{"compound": "β-Si3N4(0001) with 6.0 NH2 and 6.0 NH per nm²", "system": "reaction N-SiMe(NMe2)2* + NH3 → N-SiMe(NH2)(NMe2)* + HNMe2 (co-reactant's ligand exchange; following N-H* + SiMe(NMe2)3 → N-SiMe(NMe2)2* + HNMe2; the grafted Si is bonded to one NH of the surface), 1.50 nm² cell", "method": "transition-state theory on rev-vdW-DF2//r²SCAN+rVV10", "remark": "r2SCAN+rVV10 missed its lab check on barriers", "log10 of the rate constant of crossing the barrier in s⁻¹ (from the adsorbed state, 300 °C)": -2.4, "log10 of the rate constant of crossing the barrier in s⁻¹ (from the adsorbed state, 400 °C)": -0.5}
{"compound": "α-cristobalite SiO₂ cut along the (101) plane and hydroxylated to 4.9 Q³ Si–OH groups per nm²", "system": "etch step (*O)3Si(SH) + H2O(g) → (*O)2Si(OH)(SH) + *OH (H2O breaking the Si-O back bond), 1.63 nm² cell", "method": "transition-state theory on rev-vdW-DF2//r²SCAN+rVV10", "remark": "r2SCAN+rVV10 missed its lab check on barriers", "log10 of the rate constant of crossing the barrier in s⁻¹ (from the adsorbed state, 25 °C)": -18.4, "log10 of the rate constant of crossing the barrier in s⁻¹ (from the adsorbed state, 250 °C)": -5.3, "log10 of the rate constant of crossing the barrier in s⁻¹ (from the adsorbed state, 600 °C)": 1.7}
{"compound": "otherwise clean Ge(001)-(2×1) surface", "system": "reaction SiHCl2* → SiCl2* + H* (decomposition of an adsorbed fragment; the group's H moves to a surface Ge atom that is bonded to its site, and its Si atom bonds to a surface Ge atom that is bonded to its site) at neighbouring atoms of two dimers in one row (Ge-SiHCl2 and Ge-H), 2.56 nm² cell", "method": "transition-state theory on rev-vdW-DF2//r²SCAN+rVV10", "remark": "r2SCAN+rVV10 missed its lab check on barriers; the reference surface relaxed to a lower form", "log10 of the rate constant of crossing the barrier in s⁻¹ (300 °C)": 6.1, "log10 of the rate constant of crossing the barrier in s⁻¹ (400 °C)": 7.1, "log10 of the rate constant of crossing the barrier in s⁻¹ (500 °C)": 7.8}
{"compound": "Si(100)-(2×1), with one OH and one H on each dimer, and every OH on the same side of the row", "system": "reaction O-H* + O-Sn(NMe2)3* → (O)2Sn(NMe2)2* + HNMe2 (later ligand exchange; following O-H* + Sn(NMe2)4 → O-Sn(NMe2)3* + HNMe2; the grafted Sn is bonded to one O of the surface), 1.18 nm² cell", "method": "transition-state theory on r²SCAN+rVV10", "remark": "this method missed its lab check on barriers; may be largely strain", "log10 of the rate constant of crossing the barrier in s⁻¹ (100 °C)": 8.0, "log10 of the rate constant of crossing the barrier in s⁻¹ (200 °C)": 8.9, "log10 of the rate constant of crossing the barrier in s⁻¹ (300 °C)": 9.5, "log10 of the rate constant of crossing the barrier in s⁻¹ (400 °C)": 9.9}
{"compound": "otherwise clean 2×1 surface of fully strained Si₀.₅Ge₀.₅(001) on Si, in-plane strain −2.0%", "system": "reaction SiHCl* → SiCl* + H* (decomposition of an adsorbed fragment; the group's H moves to a surface Ge atom that is bonded to its site) bridging neighbouring atoms of two dimers in one row (Si and Si), 2.36 nm² cell", "method": "transition-state theory on RPBE//r²SCAN+rVV10", "remark": "r2SCAN+rVV10 missed its lab check on barriers; one random arrangement of the alloy; the reference surface relaxed to a lower form", "log10 of the rate constant of crossing the barrier in s⁻¹ (400 °C)": 7.2, "log10 of the rate constant of crossing the barrier in s⁻¹ (600 °C)": 8.6, "log10 of the rate constant of crossing the barrier in s⁻¹ (800 °C)": 9.5, "log10 of the rate constant of crossing the barrier in s⁻¹ (1000 °C)": 10.1}